Computed values

radium iron ruthenium oxide (Ra2FeRuO6) (R-3m) by r2SCAN+U => net magnetic moment 0.00 μB per atom
B2P3 (Cmc21) by r2SCAN+rVV10 => net magnetic moment 0.00 μB per atom
LaAuOS (P4/nmm) by r2SCANh => net magnetic moment 0.00 μB per atom
As (P-3m1) by r2SCAN+rVV10 => net magnetic moment 0.00 μB per atom
SrSnP2Se6 (Pc) by r2SCAN+rVV10 => net magnetic moment 0.00 μB per atom
Li2MnOSe (Pmma) by r2SCAN => net magnetic moment 0.00 μB per atom
cesium tin iodide (CsSn2I6) (Fd-3m) by r2SCAN+rVV10 => net magnetic moment 0.00 μB per atom
Os3C5O5Br7 (P1) by r2SCAN+rVV10 (remark: the magnetic order is undecided) => net magnetic moment 0.00 μB per atom
Al3O3(BO3) (P6_3/m) by HSE06 => net magnetic moment 0.00 μB per atom
lanthanum iridium copper germanide (LaIrCuGe2) (P4/nmm) by PBE => net magnetic moment 0.00 μB per atom
yttrium aluminum carbide (YAl4C4) (P-3m1) by r2SCAN => net magnetic moment 0.00 μB per atom
lanthanum silver titanium oxide (LaAgTiO4) (P4/nmm) by r2SCAN => net magnetic moment 0.00 μB per atom
LiPdHg2Bi2 (P4222) by PBE => net magnetic moment 0.00 μB per atom
gadolinium scandium boride (GdSc2B6) (C2/m) by r2SCAN => net magnetic moment 0.82 μB per atom
titanium molybdenum boride (TiMo4B15) (P-6m2) by PBE => net magnetic moment 0.00 μB per atom
Cu4TiSe4 (P-43m) by HSEsol => net magnetic moment 0.00 μB per atom